Simulation summary

Sn3STe5 (#156) / DFT-LDA / density of electronic states g(E) within roughly 0.2 eV on either side of the Fermi level: 0.531 states/eV per atom
Ga3BP3Sb (P3m1) / GGA-PBEsol / density of electronic states g(E) within roughly 0.2 eV on either side of the Fermi level: 0.161 states/eV per atom / Hill shear modulus: 32.86 GPa / E_VRH: 86.70 GPa / elastic stiffness coefficient c11: 108.5 GPa / elastic stiffness coefficient c12: 66.71 GPa / elastic stiffness coefficient c13: 45.77 GPa